Crystal  System  Theory  Remark  Isotropic ²⁷Al hyperfine coupling a [MHz]  Axial ²⁷Al hyperfine coupling b (A∥ = a + 2b) [MHz]
theta-Al2O3  nearest-neighbor Ga_{Al}–Vac_{O} pair, charge +1, spin 1/2, on the Al site with 4 O at a mean 1.77 Å and the O site with 3 Al at a mean 1.83 Å, about Cs symmetry, nucleus: Al with 5 O at 1.83 to 1.96 Å, 3.36 Å from the atom with the most spin, mean of 2 alike  DFT-HSE06  this charge is never the stable one; the isotropic part lacks core polarization  16.1  3.59